Calculated properties

Crystal; System; Method; Remark; Result
Pca2_1 ZrO2 (111) slab in vacuum (5 cation layers); polar axis c, with 3 NH3 taken up on each face per 46 Å² cell; PBEsol on r2SCAN+rVV10 geometries; "not checked against measurements; sensitive to the arrangement of H"; vacuum level (VL) offset of the +P face with respect to the −P face -1.18 eV
Pca2_1 HfO2 (011) slab in vacuum (8 cation layers); polar axis c, with 1 HCl taken up on each face per 37 Å² cell; PBEsol on r2SCAN+rVV10 geometries; "not checked against measurements; it may have no barrier to the lower form; sensitive to the arrangement of H; only metastable"; vacuum level (VL) offset of the +P face with respect to the −P face -2.11 eV
Pca2_1 Hf0.5Zr0.5O2 (100) slab in vacuum (6 cation layers); polar axis c, Hf and Zr in alternate planes, with 2 H2O taken up on each face per 26 Å² cell; HSE06 on r2SCAN+rVV10 geometries; "not checked against measurements; sensitive to the arrangement of H"; "vacuum level (VL) offset of the +P face with respect to the −P face 0.06 eV; ionisation energy minus that of the adsorbate-free film (taken from the bulk valence band edge, mean of both sides) -1.85 eV"